Calculated properties

Within HISS, a (010)-oriented MgHg$_2$S$_3$ surface (Imm2) (12.3 Å thick) is found to have a theoretical minimum direct band gap of 2.417 eV. Within DFT-r2SCAN, MnAg$_4$Pt$_4$ (Cm) is found to have a total magnetic moment per atom of 0.52 μB per atom. Within DFT-HSE06, WMoGe4 (Cmmm) (remark: doubtful: it includes the strain energy of another functional's geometry) is found to have a ΔH$_f$ of -0.06 eV/atom. Within DFT-HSE06, the neutral point defect Cr$_{i}$ in Zn$_2$Cr$_3$AlSe$_8$ (R-3m) (relative to the pure elements, supercell of 28 atoms) (remark: doubtful: it includes the strain energy of another functional's geometry) is found to have a formation energy of 1.48 eV. a (100)-oriented CoPtNi$_2$ surface (I-4m2) (3.6 Å thick) was studied in HISS (remark: doubtful: the cells may be in different spin or electronic states, so their differences needn't come from the stated change), where its work function equals 4.70 eV. Within DFT-PBEsol, the point defect Pb$_{Sn}$ in RaB$_2$SnO$_6$ (R-3) (sublattice concentration 1/7) (remark: doubtful: the cell isn't fully relaxed) is found to have a theoretical widest band gap in the vicinity of the Fermi level of 2.687 eV and a theoretical HOMO-LUMO energy gap ΔE$_{HL}$ of 2.687 eV. Within WC, a (11-20)-oriented BaAuSn surface (P-6m2) (7.3 Å thick) is found to have a work function of 2.98 eV. Within DFT-PBEsol, a (10-10) surface slab of Cs$_2$LaAgI$_6$ (approximately 7 Å thick, with Br on the outermost I sites) is found to have a theoretical minimum direct band gap of 2.869 eV. Within SevenNet-l3i5 (machine-learned potential), ScNb2O6 (P21/c) (remark: without LO-TO splitting) is found to have a maximum zone-center phonon frequency (no LO-TO splitting) of 662 cm-1. Within DFT (LDA), Pd$_4$S (tetrapalladium sulfide) (P-42$_1$c) is found to have a density of states within about 0.4 eV of the Fermi energy of 0.646 states/eV per atom. Ta substituting for Ge in half-Heusler TiPtGe (F-43m) (1 in 8) was studied in DFT-HSE06, where its theoretical widest band gap in the vicinity of the Fermi level equals 0.764 eV, its theoretical HOMO-LUMO energy gap ΔE$_{HL}$ equals 0.000 eV, its total spin moment per cell equals 1 μB and its maximum atom-resolved spin moment equals 0.224 μB. Within DFT-PBEsol, Cd substituting for Li in LiCaSb (Pnma) (1 in 8) (remark: doubtful) is found to have a total spin moment per cell of 0.323 μB and a maximum atom-resolved spin moment of 0.022 μB. MgCd$_2$ZnSe$_4$ (P3m1) was studied in HISS, where its theoretical energy band gap equals 2.32 eV. a (110)-oriented MnRu$_5$Al$_4$ surface (P4/mmm) (4.2 Å thick) was studied in DFT (LDA) (remark: doubtful: it includes the strain energy of another functional's geometry), where its surface energy per unit area equals 2.91 J m-2. Li substituting for Cu in Cu6MnO8 (I4/mmm) (1 in 12) was studied in DFT-r2SCAN, where its substitution energy E$_{sub}$ equals -2.34 eV. Within DFT-r2SCAN, Pt$_3$Ni$_4$ (R3m) is found to have a ΔH$_f$ of -0.03 eV/atom. Within PET-OMat-S+D3(BJ) (machine-learned potential), Pr substituting for La in LaAuS2 (C2/m) (1 in 9) is found to have a substitution energy E$_{sub}$ of 0.35 eV. Within SOGGA, a (010)-oriented TiVO$_4$ surface (Imm2) (3.8 Å thick) is found to have a work function of 4.56 eV. Within BLYP, Cr$_2$Mn (P-3m1) (remark: doubtful: it includes the strain energy of another functional's geometry) is found to have a ΔH$_f$ of 0.08 eV/atom. Within r2SCAN+D3(BJ)-ATM+SOC, the (100) facet of PtB (platinum monoboride) (I4/mmm) (7.6 Å thick) is found to have a work function of 5.11 eV. Experiment gives BeS (F-43m) a band gap of 5.5 eV. zinc-blende BeS (F-43m) was studied in mTASK, where its theoretical widest band gap in the vicinity of the Fermi level equals 4.814 eV and its theoretical HOMO-LUMO energy gap ΔE$_{HL}$ equals 4.814 eV. Within PBEsol+DMFT, a neutral Ta vacancy (site 2 of 2) in Ta3NbCo12 (P-6m2) (48-atom cell) is found to have a largest persistent d-electron local moment in the paramagnet of 0.431 μB. The (001) surface of HfTi4C2N3 (C2/m) (19.3 Å film) was studied in r2SCAN+SOC (remark: doubtful: it includes the strain energy of another functional's geometry), where its surface energy per unit area equals 2.51 J m-2. a (10-10)-oriented HfPtAl surface (P-62m) (12.3 Å thick) was studied in DFT-HSE06 (remark: doubtful: it includes the strain energy of another functional's geometry), where its surface energy per unit area equals 2.29 J m-2.